Simulation summary

[DD-r2SCAN] monoclinic hafnium oxide (P21/c), Br substitutional on O, O site with 3 Hf ligands, mean bond length 2.08 Å, net spin moment 0 μB when the charge is +3 and 1 μB when it is +2 (remark: it has rearranged away from the named sites; a lower electronic state was found; one charge is never the lowest (negative U); from an extrapolated curve; such barriers missed their lab check, and real ones can be far lower): classical thermal barrier for electron capture from the 1D configuration-coordinate model, starting charge state +3 = 0.41 eV